Computed values

## L12 Ni$_{3}$Fe (Pm$\bar{3}$m, No. 221), (111) surface plane, thickness t = 8.1 Å
DFT (PBEsol) results
surface energy γ: 2.39 J m-2

## ordered In$_{0.5}$Al$_{0.5}$P$_{0.5}$As$_{0.5}$ (R3m, No. 160), (11$\bar{2}$0) surface plane, thickness t = 8.2 Å
DFT (PBEsol) results
surface energy γ: 0.72 J m-2